First-principles data

DFT (r2SCAN) predicts that monoclinic ReBa2H7 [Cm] (-0.8% biaxial strain in the (001) plane) has a low-frequency dielectric constant of 11.
DFT (r2SCAN) gives orthorhombic Sc2RbCl7 [Cmmm] (-1.5% biaxial strain in the (001) plane) a low-frequency dielectric constant of 12.
DFT (r2SCAN) predicts that tetragonal Sr2SeH2 [I4/mmm] has a low-frequency dielectric constant of 12.
DFT-PBEsol gives rhombohedral HfZn2SiO6 [R3] (remark: doubtful: two programs disagree under PBEsol) a low-frequency dielectric constant of 28.
In the lab, MgTe (β, wurtzite, P63mc) shows a static permittivity of 6.1. DFT (LDA) predicts that NiAs-type MgTe has a low-frequency dielectric constant of 19.
DFT-PBEsol predicts that monoclinic CdK2Br2Cl2 [C2/m] has a low-frequency dielectric constant of 8.
DFT (r2SCAN) gives monoclinic Cd2PbSe2S [Cm] a low-frequency dielectric constant of 11.
DFT (r2SCAN) gives scheelite VLuO4 (-1% biaxial strain in the (110) plane) a low-frequency dielectric constant of 16.
DFT-PBEsol predicts that rhombohedral CdCN2 [R-3m] (-0.75% uniaxial strain along [11-20]) has a low-frequency dielectric constant of 12.
DFT-PBEsol predicts that monoclinic Cs4SiCN4 [C2/m] (remark: doubtful) has a low-frequency dielectric constant of 11.
DFT-PBEsol gives ZnInF5 [C2/c] a low-frequency dielectric constant of 10.
DFT (r2SCAN) predicts that CdMgSTe [Pmm2] (-2.25% biaxial strain in the (100) plane, other dimensions held) has a low-frequency dielectric constant of 8.